{"formula": "thermal ALD of CoSi2 on Co/Si-terminated CoSi2(110) using Co(CO)3(NO) and then SiH4", "case": "doses: 10 Pa for 2 s then 100 Pa for 10 s, with 5 s purges", "xc": "a mean-field microkinetic model on RPBE//rev-vdW-DF2 (worse than guessing on published processes)", "remark": "this model missed its lab check; the model has no sink for the precursor's carbon, so any that stays limits growth; saturation is unsure, as dense layers rebuild the surface; no growth of CoSi2, with solid Si3N4 favoured; that may be false, as this functional puts deposition too far uphill; not yet steady", "net Co loading per cycle at T = 100 °C [atoms/nm²]": 0.00, "net Si loading per cycle at T = 100 °C [atoms/nm²]": 0.0084}
{"formula": "thermal ALD of Co on Co(0001) from CoH(PF3)4, then N2O", "case": "doses: 10 Pa for 2 s then 100 Pa for 10 s, with 5 s purges", "xc": "a mean-field microkinetic model on rev-vdW-DF2 (worse than guessing on published processes)", "remark": "this model missed its lab check; may miss an oxide, with no Hubbard U; no growth of Co, with solid Co3O4 favoured; that may be false, as this functional puts deposition too far uphill", "net Co loading per cycle at T = 100 °C [atoms/nm²]": 0.098}